{"formula": "3C-SiC", "sg": "F-43m", "case": "interstitial Ta", "xc": "r²SCAN", "shortest Ta–C separation, defect charge +4 [Å]": 1.97, "shortest Ta–C separation, defect charge +3 [Å]": 1.87, "shortest Ta–C separation, defect charge +2 [Å]": 1.92, "shortest Ta–C separation, defect charge 0 [Å]": 1.91}
{"formula": "bare Co(0001)", "case": "reaction [C2H5O]* + Hf(NMe2)4 → NMe2* + [C2H5O]Hf(NMe2)3 (Hf(NMe2)4 = tetrakis(dimethylamido)hafnium) at a full inhibitor layer of ethanol (bound by EtOH → C2H5O* + ½ H2; 5.4 per nm²), 1.47 nm² cell", "xc": "r2SCAN+rVV10", "remark": "not checked against measurements; an unconfirmed saddle", "ΔETS (vs. separated reactants) [eV]": 1.31, "surface reaction barrier starting from the adsorbed state [eV]": 1.98}
{"formula": "amorphous In-Ga-Zn oxide (In:Ga:Zn = 3:1:2)", "case": "O atom (bonded to 4 In at 2.10 to 2.29 Å), defect-free, quenched sample 1", "xc": "HSE06 on r2SCAN geometries", "remark": "such values missed their lab check; a learned potential made the glass", "¹⁷O NMR quadrupolar coupling parameter C_Q [MHz]": 3.10}
{"formula": "Cu(100), with half a layer of Cl in fourfold hollows (c(2×2))", "case": "reaction H2 → H* + H* (on the surface's metal atoms), 1.01 nm² cell, gas at 10 Pa", "xc": "transition-state theory on optB88-vdW//r2SCAN+rVV10", "remark": "r2SCAN+rVV10 missed its lab check on barriers; assumes that the H is carried off; with estimated vibrations", "log10 of the net turnover frequency in s⁻¹ at 150 °C, neglecting competing reactions": -17.9, "log10 of the net turnover frequency in s⁻¹ at 250 °C, neglecting competing reactions": -13.9, "log10 of the net turnover frequency in s⁻¹ at 350 °C, neglecting competing reactions": -11.3, "log10 of the net turnover frequency in s⁻¹ at 450 °C, neglecting competing reactions": -9.3}
{"formula": "reaction Ru(tmm)(CO)* → Ru(CO)* + tmm* on Ru/Si-terminated CsCl-type RuSi(110)", "case": "tmm: trimethylenemethane", "xc": "optB88-vdW//rev-vdW-DF2", "remark": "the same calculation in rev-vdW-DF2 missed its lab check; the barrier may be too low, as DFT didn't follow the whole path; DFT didn't follow the whole path", "forward activation barrier from the adsorbed reactant [eV]": 1.80}
{"formula": "Si(100)-(2×1), with one Cl on each dimer atom, then modified (Cl replaced by F: 6.8 per nm²)", "case": "recoil ejection of F from the surface, kick along the outward normal to the F atom, which has 1 F-Si bond to the surface and is outermost, 1.18 nm² cell at 0 K, one trajectory after a recoil of 6.915 eV", "xc": "r2SCAN molecular dynamics", "peak restoring force on F [eV/Å]": 4.15, "vertical rise Δz of F at maximum force [Å]": 0.45, "ejection angle from the surface normal as the F clears the surface [deg]": 20, "in-plane kinetic energy of F on leaving the surface [eV]": 0.08, "lattice kinetic energy as the departing F atom clears the slab [eV]": 0.34, "max atomic displacement (slab atoms, at the time of F escape) [Å]": 0.49}
{"formula": "reduced-density amorphous InGaZnO4 (ρ = 5.53 g cm⁻³)", "case": "In atom (bonded to 5 O; 3.50 Å from the defect) at interstitial H (charge +1; as a hydroxyl; nearest metals Zn at 2.5 Å, Zn at 2.5 Å, In at 2.8 Å, Zn at 3.4 Å and In at 3.5 Å)", "xc": "r²SCAN", "remark": "not checked against measurements; a learned potential made the glass; without the cell's charged background, about 0.2 eV higher per unit of positive charge; with the core hole its sign may differ", "In 1s binding energy shift without final-state effects, relative to the In average in the defect-free film [eV]": 0.06, "initial-state indium 1s core-electron binding energy minus that of the same atom without the defect [eV]": 0.03}
{"formula": "beta-N4Si3", "case": "O_i–Si_N pair, in its lowest form at each charge", "xc": "HSE", "remark": "not checked against measurements", "ε(-3/-1) − Ev [eV]": 4.84, "∂(ε(-1/-3) − E_VBM)/∂P [meV/GPa]": -18, "pressure coefficient of EC − ε(-1/-3) [meV/GPa]": 32}
{"formula": "ZB AsGa", "case": "H_i–Va_Ga pair, charge 0, spin 1, about Cs symmetry, nucleus: As with 4 Ga at 2.45 to 2.47 Å, 4.06 Å from the atom with the most spin, mean of 2 alike", "xc": "HSE", "remark": "the ground state is unsure; the isotropic part lacks core polarization; in a test radical the isotropic part was over 25% off the all-electron value", "⁷⁵As principal hyperfine coupling constant of smallest magnitude [MHz]": -1.21, "⁷⁵As principal hyperfine coupling constant of intermediate magnitude [MHz]": -1.70, "⁷⁵As A-tensor principal value A3 (ordered by increasing magnitude) [MHz]": 26.9}
{"formula": "a-HfO2 with 6.7 OH/nm²", "case": "reaction O-H* + AlEt3 → O-AlEt2* + C2H6 (first ligand exchange), 1.19 nm² cell", "xc": "RPBE//r2SCAN+rVV10", "remark": "r2SCAN+rVV10 missed its lab check on barriers; one patch of a glass that a learned potential made", "barrier height referenced to the adsorbed state [eV]": 0.20, "relative energy of the transition state (zero = separated reactants) [eV]": -0.06, "ΔE‡_rev (adsorbed products) [eV]": 1.95}
{"formula": "F in place of one Si atom 2.7 Å below the Si-terminated hexagonal MoSi2(10-11) surface", "case": "F relaxes off the site", "xc": "rev-vdW-DF2", "remark": "this method missed its lab check on pure metals", "F_Si defect formation energy with chemical potentials fixed by gas-phase HF minus ½ H2 for F and the elemental solid for Si [eV]": 2.73, "segregation energy E_seg with respect to the same type of site at a depth of 4.5 Å (negative if this site is favoured) [eV]": -0.48}
{"formula": "amorphous In-Ga-Zn oxide (In:Ga:Zn = 1:4:1)", "case": "Ga atom (bonded to 4 O; 2.67 Å from the defect) at interstitial H (charge -1; as H on metal; nearest metals Ga at 1.6 Å, Zn at 2.5 Å, Ga at 2.7 Å, In at 2.9 Å and In at 3.3 Å)", "xc": "HSE06 on r2SCAN geometries", "remark": "such values missed their lab check; a learned potential made the glass; usually not the lowest form at this charge", "quadrupole interaction constant C_Q of the ⁷¹Ga nucleus [MHz]": 22.1}
{"formula": "step AlH(CH3)2I* + Cu* → AlH(CH3)I* + Cu(CH3)* on the Al-terminated (001) facet of the θ phase of CuAl2", "xc": "harmonic transition-state theory on r2SCAN+rVV10//rev-vdW-DF2", "remark": "the same calculation in rev-vdW-DF2 missed its lab check on barriers; the surface itself rearranges; the saddle is only one stage's, and another may be higher; DFT didn't follow the whole path", "log10(kf/s⁻¹) at 200 °C, per site at unit coverages": 5.4, "log10(kf/s⁻¹) at 300 °C, per site at unit coverages": 6.6, "log10(kf/s⁻¹) at 400 °C, per site at unit coverages": 7.4}
{"formula": "SnF4(001) surface", "case": "reaction Sn* + 4 F* + 3 Hacac(g) → Sn vacancy + SnF(acac)3(g) + 3 HF(g) at a top Sn atom (originally bonded to 6 F), 1.65 nm² cell", "xc": "RPBE//r2SCAN+rVV10", "remark": "r2SCAN+rVV10 missed its lab check on which materials etch", "overall reaction energy, normalised to the number of atoms removed [eV]": 2.32}
{"formula": "pristine NiAl(110)", "case": "surface Al atom (bonded to 8 Ni and 5 Al, and to C of the adsorbate; 2.0 Å below the adsorbate-free surface's top heavy atom) beside reacted CF (split into C (on Al and Ni) and F (on Al)), coverage 1.08 per nm²", "xc": "r2SCAN ΔSCF on r2SCAN+rVV10 geometries", "remark": "its lab check passed, but had no case like this; its calibration, in a metal, may not carry over; other products may be lower", "Al 2p3/2 XPS peak position on a Fermi-referenced binding-energy scale calibrated with one measured line [eV]": 72.63}
{"formula": "rocksalt MgO with 5 Mg replaced by Be in a supercell of 16 formula units", "case": "one quasi-random cell, stress-free, space group P1, pseudocubic axes a ≤ b ≤ c", "xc": "r2SCAN+rVV10", "remark": "not checked against measurements", "unit-cell edge length a [Å]": 4.007, "b [Å]": 4.174, "c [Å]": 4.283, "V/Z [Å3]": 17.89, "largest absolute difference between a cell angle and 90° [deg]": 1.8}
{"formula": "bond scission of adsorbed CHCHO that gives C2H2* and O* on ruthenium (10-15)", "xc": "rev-vdW-DF2", "d(C–O) at the transition state for the bond being cleaved [Å]": 1.82, "ν‡ (magnitude of the imaginary frequency, fixed slab) [cm-1]": 480, "net QTAIM charge on the adsorbate in the transition state [e]": -1.09, "ΔZPE‡ (forward) [eV]": -0.07}
{"formula": "acac adsorbed on Mo(110)", "case": "acac: acetylacetonate", "xc": "r2SCAN+rVV10//rev-vdW-DF2", "remark": "the same calculation in rev-vdW-DF2 missed its lab check", "formation energy relative to CH4(g), H2O(g) and H2(g) [eV]": 2.62}
{"formula": "O-covered Al(111) at a coverage of 7.3 O atoms/nm², starting from the clean surface", "case": "0.83 nm² cell", "xc": "r2SCAN+rVV10", "broken backbonds per supercell": 0.0}
{"formula": "coherent epitaxial Ni film on Pt(100)", "case": "1 monolayer", "xc": "r2SCAN+rVV10", "vacuum level relative to the Fermi level [eV]": 4.53, "shortest distance between the first layer and substrate Pt atoms [Å]": 2.51, "average Bader charge of the first-layer atoms [e]": 0.31, "layer-resolved Hirshfeld spin moment per atom of the top layer, absolute value [μ_B]": 1.09, "Ed − EF of the surface layer [eV]": -1.84}
{"formula": "non-crystalline In–Ga–Zn oxide with [In]:[Ga]:[Zn] = 5:1:3", "case": "In atom (with a share of the trapped electrons; neighbours O at 2.22, 2.22, 2.24 and 2.24 Å; nearest metal In at 2.75 Å; 3.97 Å from the defect) at interstitial H (charge -1; as a hydroxyl; nearest metals Zn at 2.6 Å, In at 2.6 Å, Zn at 3.0 Å, In at 3.0 Å and In at 3.2 Å)", "xc": "LAK on r2SCAN geometries", "remark": "such values missed their lab check, which had only other elements; a learned potential made the glass; it may ionize in a larger cell; metals trap two of the electrons, and in HSE06 such forms are almost never as stable as charge +1; includes a lasting rearrangement of the glass", "¹¹⁵In quadrupolar coupling constant C_Q [MHz]": -165, "EFG asymmetry parameter η": 0.72}
{"formula": "amorphous In-Ga-O with In:Ga = 1:1", "case": "In atom (neighbours O at 2.12, 2.14, 2.22, 2.24, 2.31 and 2.44 Å; nearest metal In at 3.10 Å; 4.93 Å from the defect) at an O vacancy (charge +1; the missing O was bonded to 1 In and 2 Ga; nearest metals Ga at 1.7 Å, Ga at 1.7 Å, In at 2.6 Å, In at 3.6 Å and In at 3.9 Å)", "xc": "r²SCAN", "remark": "not checked against measurements; a learned potential made the glass; this method's Ga and In couplings were 30 to 70% too small in two measured radicals; the isotropic part lacks core polarization; this form is never the stable one in HSE06", "¹¹⁵In hyperfine tensor average (Axx + Ayy + Azz)/3 [MHz]": 142, "principal ¹¹⁵In hyperfine coupling constant of least magnitude [MHz]": 140, "¹¹⁵In hyperfine interaction along the principal axis of second-strongest coupling [MHz]": 140, "strongest principal hyperfine coupling to the indium-115 nucleus [MHz]": 147}
{"formula": "gaseous TiI2", "case": "name: titanium diiodide", "xc": "ωB97M-V without VV10//ωB97X-D3(BJ)", "remark": "not checked against measurements", "mean static electronic polarizability ⟨α⟩ [Å3]": 16.1}
{"formula": "IrF4 + O⁺ + 2e⁻ channel in the electron ionization of gas-phase IrOF4", "xc": "PBE0-D3(BJ)//ωB97X-D3(BJ)", "remark": "not checked against measurements", "thermochemical threshold at 0 K [eV]": 16.43}